* Ti monomer at an A step (square microfacet) on Al(111): transition-state theory on r2SCAN+rVV10 (remark: this method missed its lab check on barriers; the adatom is metastable, as it's lower once it enters or rearranges the surface; the prefactor is assumed, and may be tenfold off; only a scale, as the barrier is under 3 kT) exchange-mediated step-descent rate per path, 25 °C 1.2e+12 s⁻¹, exchange-mediated step-descent rate per path, 100 °C 1.4e+12 s⁻¹, exchange-mediated step-descent rate per path, 250 °C 1.8e+12 s⁻¹, exchange-mediated step-descent rate per path, 400 °C 2e+12 s⁻¹
* Ni monomer at an A step (square microfacet) on Rh(111): transition-state theory on r2SCAN+rVV10 with PBEsol's prefactor (remark: this method missed its lab check on barriers; the slab's magnetism may be an artefact; the prefactor is assumed, and may be tenfold off) exchange-mediated step-descent rate per path, 25 °C 1200 s⁻¹, exchange-mediated step-descent rate per path, 100 °C 88000 s⁻¹, exchange-mediated step-descent rate per path, 250 °C 1.2e+07 s⁻¹, exchange-mediated step-descent rate per path, 400 °C 1.8e+08 s⁻¹
* Rh monomer at a close-packed step on Ag(100): transition-state theory on PBEsol with r2SCAN+rVV10's prefactor (remark: the same calculation in r2SCAN+rVV10 missed its lab check on barriers; the adatom is metastable, as it's lower once it enters or rearranges the surface; the prefactor is assumed, and may be tenfold off) exchange-mediated step-descent rate per path, 25 °C 1e+06 s⁻¹, exchange-mediated step-descent rate per path, 100 °C 2.2e+07 s⁻¹, exchange-mediated step-descent rate per path, 250 °C 6.9e+08 s⁻¹, exchange-mediated step-descent rate per path, 400 °C 4.7e+09 s⁻¹
* a single Ni adatom at an A step (with a square microfacet) of Re(0001): transition-state theory on RPBE with r2SCAN+rVV10's prefactor (remark: the same calculation in r2SCAN+rVV10 missed its lab check on barriers; the prefactor is assumed, and may be tenfold off) exchange-mediated step-descent rate per path, 25 °C 0.29 s⁻¹, exchange-mediated step-descent rate per path, 100 °C 130 s⁻¹, exchange-mediated step-descent rate per path, 250 °C 130000 s⁻¹, exchange-mediated step-descent rate per path, 400 °C 6e+06 s⁻¹
* Fe monomer at a close-packed step on Pt(100): transition-state theory on RPBE with r2SCAN+rVV10's prefactor (remark: the same calculation in r2SCAN+rVV10 missed its lab check on barriers; the prefactor is assumed, and may be tenfold off) exchange-mediated step-descent rate per path, 25 °C 680 s⁻¹, exchange-mediated step-descent rate per path, 100 °C 65000 s⁻¹, exchange-mediated step-descent rate per path, 250 °C 1.2e+07 s⁻¹, exchange-mediated step-descent rate per path, 400 °C 2.1e+08 s⁻¹
* adsorbed Co monomer at a type-B step (triangular microfacet) on Mg(0001): transition-state theory on RPBE with r2SCAN+rVV10's prefactor (remark: the same calculation in r2SCAN+rVV10 missed its lab check on barriers; the adatom is metastable, as it's lower once it enters or rearranges the surface; the prefactor is assumed, and may be tenfold off; only a scale, as the barrier is under 3 kT) exchange-mediated step-descent rate per path, 25 °C 2.3e+12 s⁻¹, exchange-mediated step-descent rate per path, 100 °C 2.3e+12 s⁻¹, exchange-mediated step-descent rate per path, 250 °C 2.3e+12 s⁻¹, exchange-mediated step-descent rate per path, 400 °C 2.3e+12 s⁻¹
* Au monomer at a close-packed step on V(110): transition-state theory on RPBE with PBEsol's prefactor (remark: the same calculation in r2SCAN+rVV10 missed its lab check on barriers; the program warned about an electronic state; the prefactor is assumed, and may be tenfold off) exchange-mediated step-descent rate per path, 25 °C 200000 s⁻¹, exchange-mediated step-descent rate per path, 100 °C 4.4e+06 s⁻¹, exchange-mediated step-descent rate per path, 250 °C 1.5e+08 s⁻¹, exchange-mediated step-descent rate per path, 400 °C 1.1e+09 s⁻¹
* Bi monomer at an A step (square microfacet) on Co(0001): transition-state theory on RPBE (remark: the same calculation in r2SCAN+rVV10 missed its lab check on barriers; the prefactor is assumed, and may be tenfold off) exchange-mediated step-descent rate per path, 25 °C 3500 s⁻¹, exchange-mediated step-descent rate per path, 100 °C 170000 s⁻¹, exchange-mediated step-descent rate per path, 250 °C 1.3e+07 s⁻¹, exchange-mediated step-descent rate per path, 400 °C 1.5e+08 s⁻¹
* single Ir adatom at an Ti-substituted B-type step of Ir(111), with every second edge atom replaced by Ti: transition-state theory on r2SCAN+rVV10 (remark: this method missed its lab check on barriers; the adatom is metastable, as it's lower once it enters or rearranges the surface; the added element's arrangement is assumed; the prefactor is assumed, and may be tenfold off) exchange-mediated step-descent rate per path, 25 °C 1.2e+09 s⁻¹, exchange-mediated step-descent rate per path, 100 °C 5.7e+09 s⁻¹, exchange-mediated step-descent rate per path, 250 °C 3.3e+10 s⁻¹, exchange-mediated step-descent rate per path, 400 °C 8.7e+10 s⁻¹
* adsorbed Mg monomer at a type-B step (triangular microfacet) on Cu(111): transition-state theory on RPBE with r2SCAN+rVV10's prefactor (remark: the same calculation in r2SCAN+rVV10 missed its lab check on barriers; the prefactor is assumed, and may be tenfold off) exchange-mediated step-descent rate per path, 25 °C 2.4e+08 s⁻¹, exchange-mediated step-descent rate per path, 100 °C 1.5e+09 s⁻¹, exchange-mediated step-descent rate per path, 250 °C 1.2e+10 s⁻¹, exchange-mediated step-descent rate per path, 400 °C 3.6e+10 s⁻¹
* adsorbed Zr monomer at a type-B step (triangular microfacet) on Ti(0001): transition-state theory on RPBE with PBEsol's prefactor (remark: the same calculation in r2SCAN+rVV10 missed its lab check on barriers; the prefactor is assumed, and may be tenfold off) exchange-mediated step-descent rate per path, 25 °C 1.6e+06 s⁻¹, exchange-mediated step-descent rate per path, 100 °C 2.3e+07 s⁻¹, exchange-mediated step-descent rate per path, 250 °C 5e+08 s⁻¹, exchange-mediated step-descent rate per path, 400 °C 2.8e+09 s⁻¹
* adsorbed Bi monomer at a type-B step (triangular microfacet) on Pd(111): transition-state theory on RPBE with PBEsol's prefactor (remark: the same calculation in r2SCAN+rVV10 missed its lab check on barriers; the slab's magnetism may be an artefact; the prefactor is assumed, and may be tenfold off) exchange-mediated step-descent rate per path, 25 °C 5.1e+09 s⁻¹, exchange-mediated step-descent rate per path, 100 °C 1.6e+10 s⁻¹, exchange-mediated step-descent rate per path, 250 °C 5.9e+10 s⁻¹
* Nb monomer at a close-packed step on Ta(110): transition-state theory on RPBE with PBEsol's prefactor (remark: the same calculation in r2SCAN+rVV10 missed its lab check on barriers; the prefactor is assumed, and may be tenfold off) exchange-mediated step-descent rate per path, 25 °C 900000 s⁻¹, exchange-mediated step-descent rate per path, 100 °C 1.7e+07 s⁻¹, exchange-mediated step-descent rate per path, 250 °C 4.8e+08 s⁻¹, exchange-mediated step-descent rate per path, 400 °C 3.1e+09 s⁻¹